We ran r2SCAN meta-GGA on GeC7 (P-43m) (-0.5% biaxial strain in the (001) plane) and found that its m$_{e}$* is 0.41 m_e.

When Sc$_{2}$NiZn (P6$_{3}$cm) is calculated with DFT (PBE), the ΔH$_{f}$ is -0.34 eV atom⁻¹.